{"compound": "diantimony trisulfide(20-1)", "space_group": "C2/m", "system": "Sb-terminated, with Sb and S beneath", "method": "r²SCAN+rVV10", "γ_surf [J/m^2]": 0.17}
{"compound": "dirubidium tetrathiomolybdate(101)", "space_group": "Pnma", "system": "terminated by 2 S, with Rb beneath", "method": "r²SCAN+rVV10", "γ_surf [J/m^2]": 0.28}
{"compound": "YRh4Ga2Al(0001)", "space_group": "R-3m", "system": "terminated by a half-occupied layer of Y, with Rh beneath", "method": "r²SCAN", "γ_surf [J/m^2]": 1.54}
{"compound": "Y6Bi2SbTe3(11-2)", "space_group": "C2/m", "system": "Y6Bi2SbTe3-terminated, with Y6Bi2SbTe3 beneath", "method": "r²SCAN+rVV10", "γ_surf [J/m^2]": 0.62}
{"compound": "TaCrP(210)", "space_group": "Pnma", "system": "P-terminated, with Ta beneath", "method": "r²SCAN", "γ_surf [J/m^2]": 1.92}
{"compound": "Ba2PdAs2(001)", "space_group": "C2/m", "system": "Ba-terminated, with As and Pd beneath", "method": "r²SCAN+rVV10", "γ_surf [J/m^2]": 0.61}
{"compound": "Bi2MgO6", "space_group": "P42/mnm", "system": "(201) surface, ending in O over Bi, O, O and Mg", "method": "r²SCAN", "γ_surf [J/m^2]": 1.03}
{"compound": "NiPtSi2(11-1)", "space_group": "P21/m", "system": "Ni-terminated, with Si beneath", "method": "r²SCAN", "γ_surf [J/m^2]": 1.45}
{"compound": "FeCoAl(11-20)", "space_group": "P3m1", "system": "FeCoAl-terminated, with FeCoAl beneath", "method": "r²SCAN", "γ_surf [J/m^2]": 2.18}
{"compound": "BaYF5(001)", "space_group": "C2/c", "system": "F-terminated, with F and BaYF beneath", "method": "r²SCAN", "γ_surf [J/m^2]": 0.68}
{"compound": "BaMgAu2Zn2(10-10)", "space_group": "P-3m1", "system": "AuZn-terminated, with BaMg beneath", "method": "r²SCAN", "γ_surf [J/m^2]": 0.98}
{"compound": "Ca3MgIn(110)", "space_group": "Cmcm", "system": "Ca-terminated, with In, Ca and Mg beneath", "method": "r²SCAN", "γ_surf [J/m^2]": 0.68}
{"compound": "hcp zinc metal(0001)", "system": "Zn-terminated, with Zn beneath", "method": "r²SCAN", "γ_surf [J/m^2]": 0.39, "experiment": "surface energy 0.575 J/m² (hcp, single crystal, (0001) face, cleavage)"}
{"compound": "Sc3Ni2RhSn3(10-10)", "space_group": "P-62m", "system": "terminated by a half-occupied layer of ScRhSn, with Sn beneath", "method": "r²SCAN", "γ_surf [J/m^2]": 1.56}
{"compound": "thulium orthoferrite(001)", "space_group": "Pnma", "system": "terminated by 2 O, with O beneath", "method": "r²SCAN+U", "γ_surf [J/m^2]": 1.60}
{"compound": "SiTe3", "space_group": "Pnma", "system": "(001) surface, ending in SiTe3 over SiTe3", "method": "r²SCAN+rVV10", "γ_surf [J/m^2]": 0.33}